crystal	space group	case	theory	remark	result
In3GaN2As2	Cm	+1% biaxial strain in the (010) plane, other dimensions held	r²SCAN	without LO-TO splitting	highest Γ-point phonon frequency 520 cm-1
orthorhombic LaAuGa	Imm2, #44	-	HISS	-	near-Fermi-level density of states (DOS, window half-width ≈ 0.4 eV) 0.335 states/eV per atom
tetragonal Fe2Co3Pd	P4mm, #99	on the lattice of Fe2Co3Ni	r²SCAN	-	min. optical phonon freq. at Γ (imag. as negative) 88.05 cm-1
Al2BP2As	I-4m2	-2.4% biaxial strain in the (001) plane	LDA	-	strain energy E_s 11.56 meV per atom; half-trace of the in-plane stress tensor (compression negative) -4.427 GPa